Computed values

| compound | case | method | remark | result |
|---|---|---|---|---|
| H3O⁺-mediated Ge–Si bond hydrolysis in GeH2(OH)–SiH3 (SiGe cluster model) in aqueous solution | with 3 extra water molecules treated explicitly, 1 mol L⁻¹ etchant, direct pathway involving no adduct | LC-ωPBE-D3(BJ)/SMD//B3LYP-D4 | this method missed its lab check; probably too high, as the hydronium must stay beside the bond; ωB97M-V's barriers for Ge and SiGe are far above those from measured etch rates | activation free energy at 25 °C (largest rise from the reactants or any earlier minimum) 209.5 kJ mol⁻¹; log10(k_Eyring/s⁻¹) per bond at 25 °C with 1 mol/L etchant -23.9 |
| aqueous reaction in which the HO2⁻ anion oxidizes the silicon–germanium bond of the SiGe model cluster SiH2(GeH3)-GeH3 | stepwise oxidation mechanism, 2 additional explicit waters, etchant concentration 1 mol/L | ωB97M-V/C-PCM//B3LYP-D4 | this method missed its lab check; ωB97M-V's barriers for Ge and SiGe are far above those from measured etch rates | activation free energy at 25 °C (largest rise from the reactants or any earlier minimum) 41.8 kJ mol⁻¹; log10(k_Eyring/s⁻¹) per bond at 25 °C with 1 mol/L etchant 5.5 |
| aqueous reaction in which the HO2⁻ anion oxidizes the germanium–tin bond of the GeSn model cluster GeF3-SnH3 | 3 further explicit waters, etchant at 1 mol/L, a second alternative to the lowest path found, multistep oxidation | LC-ωPBE-D3(BJ)/SMD//B3LYP-D4 | this method missed its lab check; rough, as a constrained structure stands in for a saddle | activation free energy at 25 °C (largest rise from the reactants or any earlier minimum) 106.1 kJ mol⁻¹ |
| the aqueous cleavage of the Si-Si bond of SiF2-Si on an edge of a ten-atom cage cut from silicon and capped with H, as on a (100) face (a cluster model of silicon) by acid hydrolysis with H3O⁺ | 3 further explicit waters, etchant at 1 mol/L, an alternative to the lowest path found, associative path | ωB97M-V/SMD//B3LYP-D4 | this method missed its lab check; rough, as a constrained structure stands in for a saddle; probably too high, as the hydronium must stay beside the bond | activation free energy at 25 °C (largest rise from the reactants or any earlier minimum) 134.1 kJ mol⁻¹ |
| aqueous-phase OH⁻ + Ge(OGeH3)2(GeH3)-GeH3 step cleaving the Ge-Ge bond (cluster representation of germanium with native oxide) | 1 M etchant, 3 more waters treated explicitly, associative channel | r2SCAN-D4/SMD//B3LYP-D4 | this method missed its lab check; ωB97M-V's barriers for Ge and SiGe are far above those from measured etch rates | activation free energy at 25 °C (largest rise from the reactants or any earlier minimum) 57.4 kJ mol⁻¹; log10(k_Eyring/s⁻¹) per bond at 25 °C with 1 mol/L etchant 2.7 |
| Si-Si bond cleavage in Si(SiH3)F2-SiH3 (a cluster model of silicon) by HF2⁻ in aqueous solution | no explicit water beyond the model, etchant concentration 1 mol·L⁻¹, associative mechanism | DLPNO-CCSD(T)/CBS//B3LYP-D4 plus ωB97M-V/SMD solvation | this method missed its lab check; with so few waters the barrier may be far off | activation free energy at 25 °C (largest rise from the reactants or any earlier minimum) 62.5 kJ mol⁻¹; log10(k_Eyring/s⁻¹) per bond at 25 °C with 1 mol/L etchant 1.8 |
| aqueous Si–N hydrolysis of the Si(OH)3-NHSiH3 cluster model of SiN_x with water as the attacking species | in neat water with 4 additional explicit waters, associative route | PBE0-D3(BJ)/SMD//B3LYP-D4 | this method missed its lab check; ωB97M-V's Si-N barriers are far below those from measured etch rates | activation free energy at 25 °C (largest rise from the reactants or any earlier minimum) 79.9 kJ mol⁻¹; log10 k (Eyring, per bond, k in s⁻¹, 25 °C, pure water) -1.2 |
| HF-mediated hydrolysis of the Si–Br bond on halogen-etched silicon in aqueous media (cluster model: Si(SiH3)3–Br) | 1 M etchant, 3 more waters treated explicitly, associative channel | LC-ωPBE-D3(BJ)/SMD//B3LYP-D4 | this method missed its lab check; another of the molecules may react from a side branch more easily; rough, as its top isn't a saddle | activation free energy at 25 °C (largest rise from the reactants or any earlier minimum) 37.9 kJ mol⁻¹; log10(k_Eyring/s⁻¹) per bond at 25 °C with 1 mol/L etchant 6.2 |
| Si–C bond scission by water in the low-k SiOCH cluster model Si(OH)3–CH3 under aqueous conditions | 1 further explicit water, in pure water, an alternative to the lowest path found, dissociative path | DLPNO-CCSD(T)/CBS//B3LYP-D4 plus ωB97M-V/SMD solvation | this method missed its lab check; rough, as a constrained structure stands in for a saddle | activation free energy at 25 °C (largest rise from the reactants or any earlier minimum) 235.1 kJ mol⁻¹ |
| cleavage of the Zr–O bond by HCl in water for the Zr(OH)F2-OZr(OH)3 cluster model of ZrO2 | explicit solvation by 3 further H2O, 1 mol/L etchant with its constituents already together, a pathway other than the lowest identified, initiated by coordination of the new group to the metal | r2SCAN-D4/SMD//B3LYP-D4 | this method missed its lab check; the metal has fewer neighbors than in many solids, so may react far more easily than its film; the metal may hold too few waters; ωB97M-V's barriers on metals are below measured ones; forms with a further bridge, which can be much lower, were left out | activation free energy at 25 °C (largest rise from the reactants or any earlier minimum) 59.0 kJ mol⁻¹ |
| aqueous-phase reaction of H3PO4, aided by H3O⁺, with the silicon nitride model compound Si(NH2)F2-NHSiH3 to break the Si–N bond | reactants plus 3 explicit H2O, preformed etchant complex conc. 1 M, associative mechanism | LC-ωPBE-D3(BJ)/SMD//B3LYP-D4 | this method missed its lab check; probably overstates the barrier, as another protonated group would leave first; ωB97M-V's Si-N barriers are far below those from measured etch rates | activation free energy at 25 °C (largest rise from the reactants or any earlier minimum) 58.6 kJ mol⁻¹; log10 of the per-bond transition state theory rate in s⁻¹ at 25 °C with 1 M preformed etchant complex 2.5 |
| the aqueous oxidation of the Si-H bond of Si(OSiH3)2(SiH3)-H (a cluster model of silicon's native oxide) by peracetic acid with HF | 3 further explicit waters, etchant at 1 mol/L, its parts already together, multistep oxidation | ωB97M-V/SMD//B3LYP-D4 | this method missed its lab check | activation free energy at 25 °C (largest rise from the reactants or any earlier minimum) 105.0 kJ mol⁻¹; log10 of the per-bond transition state theory rate in s⁻¹ at 25 °C with 1 M preformed etchant complex -5.6 |
| aqueous cleavage of the Si-H bond in Si(SiH3)(OH)2-H (Si cluster model) by HF with H3O⁺ | reactants plus 3 explicit H2O, preformed etchant complex conc. 1 M, associative mechanism | PBE0-D3(BJ)/SMD//B3LYP-D4 | this method missed its lab check | activation free energy at 25 °C (largest rise from the reactants or any earlier minimum) 62.2 kJ mol⁻¹; log10 of the per-bond transition state theory rate in s⁻¹ at 25 °C with 1 M preformed etchant complex 1.9 |
| the aqueous cleavage of the Si-C bond of SiF3-CH=CH2 (a cluster model of a low-k film, as made or after a plasma) by water | 3 further explicit waters, in pure water, associative path | PBE0-D3(BJ)/SMD//B3LYP-D4 | this method missed its lab check | activation free energy at 25 °C (largest rise from the reactants or any earlier minimum) 109.2 kJ mol⁻¹; log10 k (Eyring, per bond, k in s⁻¹, 25 °C, pure water) -6.3 |
| reaction of aqueous H3PO4 with Ga(OH)2(H2O)-OZn(OH)(H2O)2 (a model cluster for oxides of In, Ga, Zn or Sn, including IGZO and ITO) that breaks the Ga-O bond | with 3 extra water molecules treated explicitly, 1 mol L⁻¹ etchant, direct pathway involving no adduct | ωB97M-V/SMD//B3LYP-D4 | this method missed its lab check; another path, with a much lower barrier, may be taken instead; the metal has fewer neighbors than in many solids, so may react far more easily than its film; the metal may hold too few waters; ωB97M-V's barriers on metals are below measured ones; forms with a further bridge, which can be much lower, were left out | activation free energy at 25 °C (largest rise from the reactants or any earlier minimum) 39.5 kJ mol⁻¹; log10(k_Eyring/s⁻¹) per bond at 25 °C with 1 mol/L etchant 5.9 |
| aqueous PO(OH)2-OPO(OH)2 + H3PO4 reaction (P–O cleavage, cluster model of phosphosilicate glass) | extra explicit waters: 3, etchant: 1 M, mechanism: associative, path: alternative to the lowest found | PBE0-D3(BJ)/SMD//B3LYP-D4 | this method missed its lab check | activation free energy at 25 °C (largest rise from the reactants or any earlier minimum) 115.4 kJ mol⁻¹ |
| the aqueous cleavage of the Si-N bond of SiH-NH at a corner of the cage Si4(NH)6, whose other corners bear H (a cluster model of silicon nitride) by water (helped by H3PO4) | 3 further explicit waters, etchant at 1 mol/L, an alternative to the lowest path found, associative path | LC-ωPBE-D3(BJ)/SMD//B3LYP-D4 | this method missed its lab check; ωB97M-V's Si-N barriers are far below those from measured etch rates | activation free energy at 25 °C (largest rise from the reactants or any earlier minimum) 19.9 kJ mol⁻¹ |
| the aqueous cleavage of the Si-N bond of SiF3-N(SiH3)2 (a cluster model of silicon nitride) by water | 6 further explicit waters, in pure water, associative path | PBE0-D3(BJ)/SMD//B3LYP-D4 | this method missed its lab check; the vibrations don't confirm a saddle; ωB97M-V's Si-N barriers are far below those from measured etch rates | activation free energy at 25 °C (largest rise from the reactants or any earlier minimum) 38.6 kJ mol⁻¹; log10 k (Eyring, per bond, k in s⁻¹, 25 °C, pure water) 6.0 |
| the aqueous cleavage of the Ge-Ge bond of GeH2(OH)-GeH3 (a cluster model of germanium) by F⁻ with NH4⁺ | 3 further explicit waters, etchant at 1 mol/L, its parts already together, associative path | LC-ωPBE-D3(BJ)/SMD//B3LYP-D4 | this method missed its lab check; ωB97M-V's barriers for Ge and SiGe are far above those from measured etch rates | activation free energy at 25 °C (largest rise from the reactants or any earlier minimum) 136.7 kJ mol⁻¹; log10 of the per-bond transition state theory rate in s⁻¹ at 25 °C with 1 M preformed etchant complex -11.2 |
| the aqueous cleavage of the In-P bond of In(OH)2(H2O)-PH2 (a cluster model of InP) by HF | 4 further explicit waters, etchant at 1 mol/L, a path on which the metal first binds the new group | PBE0-D3(BJ)/SMD//B3LYP-D4 | this method missed its lab check; the metal has fewer neighbors than in many solids, so may react far more easily than its film; the metal may hold too few waters; ωB97M-V's barriers on metals are below measured ones | largest free energy barrier at 25 °C measured from the reactants or any preceding on- or off-pathway minimum 75.5 kJ mol⁻¹; log10(k_Eyring/s⁻¹) per bond at 25 °C with 1 mol/L etchant -0.4 |
| aqueous cleavage of the Ge-O bond of Ge(GeH3)2(OH)-OGeH3 (a cluster model of germanium's native oxide) by water | in neat water with 3 additional explicit waters, direct route without adduct formation | ωB97M-V/SMD//B3LYP-D4 | this method missed its lab check | activation free energy at 25 °C (largest rise from the reactants or any earlier minimum) 94.7 kJ mol⁻¹; log10 k (Eyring, per bond, k in s⁻¹, 25 °C, pure water) -3.8 |
| oxidation of the Si-Sn bond in the SiGeSn cluster model SiH3-SnH3 by aqueous peracetic acid | stepwise oxidation mechanism, 3 additional explicit waters, etchant concentration 1 mol/L | ωB97M-V/C-PCM//B3LYP-D4 | this method missed its lab check | activation free energy at 25 °C (largest rise from the reactants or any earlier minimum) 110.4 kJ mol⁻¹; log10(k_Eyring/s⁻¹) per bond at 25 °C with 1 mol/L etchant -6.5 |
| breaking of Si-C in SiH-CH2 at a Si4(CH2)6 cage corner, with H on all other corners, by OH⁻ in water, as a cluster model of SiC | adduct-free direct alternative to the lowest reaction path identified, at 1 M etchant with 3 more explicit waters | PBE0-D3(BJ)/SMD//B3LYP-D4 | this method missed its lab check | activation free energy at 25 °C (largest rise from the reactants or any earlier minimum) 143.0 kJ mol⁻¹ |
| H2O2-mediated Ti–O bond scission in the TiO2 model cluster Ti(OH)F2-OTi(OH)3 in water without cleavage of the etchant's O–O bond | 3 additional explicit water molecules, 1 M etchant, pathway in which the metal first binds the incoming group | ωB97M-V/C-PCM//B3LYP-D4 | this method missed its lab check; the metal has fewer neighbors than in many solids, so may react far more easily than its film; the metal may hold too few waters; ωB97M-V's barriers on metals are below measured ones; forms with a further bridge, which can be much lower, were left out | activation free energy at 25 °C (largest rise from the reactants or any earlier minimum) 41.9 kJ mol⁻¹; log10(k_Eyring/s⁻¹) per bond at 25 °C with 1 mol/L etchant 5.5 |
| cleavage of the Ge–Ge bond in the Ge cluster model Ge(GeH3)(OH)F-GeH3 by aqueous HF2⁻ | 1 M etchant, 3 more waters treated explicitly, associative channel | ωB97M-V/C-PCM//B3LYP-D4 | this method missed its lab check; ωB97M-V's barriers for Ge and SiGe are far above those from measured etch rates | activation free energy at 25 °C (largest rise from the reactants or any earlier minimum) 128.0 kJ mol⁻¹; log10(k_Eyring/s⁻¹) per bond at 25 °C with 1 mol/L etchant -9.6 |
| reaction in which Br2 in water oxidizes the aluminum–phosphorus bond of the AlP model cluster AlCl2(H2O)-PH2 | stepwise oxidation mechanism, 3 additional explicit waters, etchant concentration 1 mol/L | ωB97M-V/C-PCM//B3LYP-D4 | this method missed its lab check; rough, as its top isn't a saddle; the metal has fewer neighbors than in many solids, so may react far more easily than its film; the metal may hold too few waters; ωB97M-V's barriers on metals are below measured ones | activation free energy at 25 °C (largest rise from the reactants or any earlier minimum) 5.1 kJ mol⁻¹; log10(k_Eyring/s⁻¹) per bond at 25 °C with 1 mol/L etchant 11.9 |
| the aqueous cleavage of the Si-C bond of SiF3-C6H5 (a cluster model of a low-k film, as made or after a plasma) by F⁻ | 3 further explicit waters, etchant at 1 mol/L, associative path | PBE0-D3(BJ)/SMD//B3LYP-D4 | this method missed its lab check | activation free energy at 25 °C (largest rise from the reactants or any earlier minimum) 112.6 kJ mol⁻¹; log10(k_Eyring/s⁻¹) per bond at 25 °C with 1 mol/L etchant -6.9 |
| the aqueous cleavage of the Ge-Ge bond of GeH2(OH)-GeH3 (a cluster model of germanium) by water (helped by NH3) | 3 further explicit waters, etchant at 1 mol/L, associative path | ωB97M-V/SMD//B3LYP-D4 | this method missed its lab check; ωB97M-V's barriers for Ge and SiGe are far above those from measured etch rates | activation free energy at 25 °C (largest rise from the reactants or any earlier minimum) 116.9 kJ mol⁻¹; log10(k_Eyring/s⁻¹) per bond at 25 °C with 1 mol/L etchant -7.7; per-bond log_10(k_TST/L mol⁻¹ s⁻¹) at 25 °C in the dilute limit -7.7 |
| the aqueous cleavage of the Si-O bond of Si(CH3)F2-OSiH3 (a cluster model of a low-k organosilicate) by F⁻ | 3 further explicit waters, etchant at 1 mol/L, associative path | ωB97M-V/SMD//B3LYP-D4 | this method missed its lab check; rough, as its top isn't a saddle | activation free energy at 25 °C (largest rise from the reactants or any earlier minimum) 75.9 kJ mol⁻¹; log10(k_Eyring/s⁻¹) per bond at 25 °C with 1 mol/L etchant -0.5; per-bond log_10(k_TST/L mol⁻¹ s⁻¹) at 25 °C in the dilute limit -0.5 |
| cleavage of the Si–N bond in the silicon nitride model cluster Si(NH2)2(OH)-N(SiH3)2 by aqueous OH⁻ in the presence of N(CH3)4⁺ | reactants plus 3 explicit H2O, preformed etchant complex conc. 1 M, associative mechanism | ωB97M-V/SMD//B3LYP-D4 | this method missed its lab check; ωB97M-V's Si-N barriers are far below those from measured etch rates | activation free energy at 25 °C (largest rise from the reactants or any earlier minimum) 57.2 kJ mol⁻¹; log10 of the per-bond transition state theory rate in s⁻¹ at 25 °C with 1 M preformed etchant complex 2.8 |
| the aqueous cleavage of the Si-Si bond of SiF2-Si on an edge of a ten-atom cage cut from silicon and capped with H, as on a (100) face (a cluster model of silicon) by water (helped by H3PO4) | 3 further explicit waters, etchant at 1 mol/L, an alternative to the lowest path found, associative path | LC-ωPBE-D3(BJ)/SMD//B3LYP-D4 | this method missed its lab check | activation free energy at 25 °C (largest rise from the reactants or any earlier minimum) 94.4 kJ mol⁻¹ |
| the aqueous cleavage of the Si-O bond of Si(OH)3-OH by water | 1 further explicit water, in pure water, an alternative to the lowest path found, associative path | r2SCAN-D4/SMD//B3LYP-D4 | this method missed its lab check | activation free energy at 25 °C (largest rise from the reactants or any earlier minimum) 93.6 kJ mol⁻¹ |